First-principles data

Ba3SrAu4Sn2 (space group C2)
functional: rev-vdW-DF2
remark: doubtful: it includes the strain energy of another functional's geometry
energy of mixing from Ba2Au2Sn and Sr2Au2Sn in the Immm structure: 6.018 meV/atom